We ran r²SCAN on Au<sub>12</sub>YLi<sub>3</sub> in Im-3m, no. 229 (remark: with spin-orbit coupling) and found that its energy above the lowest-energy combination of other phases is 53 meV per atom. When a Cd<sub>6</sub>HgTe<sub>7</sub>(10-10) slab in R3, no. 146 is calculated with r2SCAN+rVV10, the specific surface energy is 0.42 J m-2. We ran r²SCAN on Hf<sub>11</sub>NiO<sub>24</sub> in P-1, no. 2 and found that its Young's modulus of elasticity is 256 GPa. We ran r²SCAN on Mg<sub>2</sub>BaAs<sub>2</sub> in I4/mmm, no. 139 and found that its E<sub>f</sub> is -1.12 eV atom⁻¹. When BiCu2SbS4 in P21/c is calculated with r2SCAN+rVV10, the average volume per atom is 21.1 Å³/atom. When a MnGe(10-10) slab in P6<sub>3</sub>/mmc, no. 194 (slab: large) is calculated with r²SCAN, the r²SCAN adsorption energy of H is -0.18 eV, the r²SCAN adsorption energy of CO is -0.92 eV and the r2SCAN adsorption energy of H relative to that of CO is 0.75 eV. When Zn<sub>3</sub>HgTe<sub>4</sub> in P3m1, no. 156 is calculated with r2SCAN+rVV10, the average volume per atom is 29.7 Å³/atom. When a CdLuAsSe(100) slab in Pnma, no. 62 is calculated with r2SCAN+rVV10, the ionisation energy is 5.50 eV.